DFT results

Compound, Case, Method, Remark, "Molecular adsorption energy, E(surface + molecule) − E(surface) − E(molecule) [eV]"
amorphous SiO2 with 4.1×10¹⁴ OH/cm², "(cyclopentadienyl)tris(dimethylamido)hafnium adsorbed on a full inhibitor layer of bis(dimethylamino)dimethylsilane (bound by SiMe2(NMe2)2 + H* → SiC4H12N* + C2H7N; 2.1 per nm²), supercell area of 1.45 nm²", optB88-vdW//r²SCAN+rVV10, not checked against measurements; one patch of a glass that a learned potential made; the slab has a lower form, -1.12